Simulation summary

Task: estimate the RPBE ΔSCF on r2SCAN+rVV10 geometries result for a surface W atom (bonded to 10 W, and to O of the adsorbate; 0.1 Å above the adsorbate-free surface's top heavy atom; one of 3 alike) beside intact adsorbed Si(OEt)4 on W(110) (clean surface) (adsorbed at a surface density of 0.88 × 10¹⁴ per cm²) (remark: its lab check passed, but had no case like this; partly dissociated, with a bond stretched by over 18%; at best metastable, as a reacted form is lower).
Answer: core-level W 4f7/2 binding energy (from the Fermi level, calibrated to one measured line) 31.35 eV and core-level W 4f7/2 binding-energy shift (relative to the substrate's own line) -0.04 eV